DFT results

C37H28O4 (space group I-4, no. 82); r²SCAN+rVV10; hole effective mass m_h* in the (001) plane 15 m₀; m_h* along c 4.8 m₀
MoCl3 (space group P-31c); r²SCAN+U+rVV10; hole effective mass m_h* in the (001) plane 5.9 m₀; m_h* along c 5.3 m₀
HgCaP2O7 (space group P-1, no. 2); r²SCAN; hole effective mass m_h* at 10° from [010] 1.5 m₀; hole effective mass at 16° from the normal to the bc plane 6.9 m₀; hole effective mass at 13° from the normal to the ab plane 12 m₀
CuNbO3 (space group Pnma); r²SCAN; hole mass along the b-axis 5.2 m₀; hole effective mass along a 6.2 m₀; m_h* along c 6.4 m₀